Calculated properties

Task: estimate the r2SCAN+rVV10 result for Ba1 Ga5 Y4 (Pmma).
Answer: surface energy of the most stable facet and termination 0.26 J m⁻² and work function of the most stable termination of the lowest-energy surface 2.07 eV